At the GGA-PBEsol level, wurtzite MgSe (space group No. 186) shows an orientation-averaged phonon thermal conductivity at room temperature of 16.00 W/mK, a lattice thermal conductivity κ<sub>⊥</sub> (normal to c) at room temperature of 15.17 W/mK, a c-axis κ<sub>lat</sub> at room temperature of 17.68 W/mK and a lattice thermal conductivity (κ<sub>xx</sub> + κ<sub>yy</sub> + κ<sub>zz</sub>)/3 at room temperature with one isotope per element of 17.07 W/mK.